Simulation summary

Calculations on gaseous Zr(SiH3)Cl3⁺ (doublet, cation of: trichloro(silyl)zirconium) with ωB97X-D3(BJ) yield a zero-point energy of 0.757 eV, a lowest harmonic frequency of 41 cm⁻¹ and a highest harmonic vibrational frequency of 2337 cm⁻¹.